DFT results

We ran HSE06 on r2SCAN geometries on an O atom (bonded to 2 In, 1 Ga and 1 Zn at 1.84 to 2.34 Å) in amorphous InGaZnO$_4$ generated with a cooling rate of 3 K/ps (defect-free, quenched sample 4) (remark: such values missed their lab check; a learned potential made the glass; the sign means little, as η is near 1) and found that its quadrupole coupling C_Q of ¹⁷O is -2.39 MHz.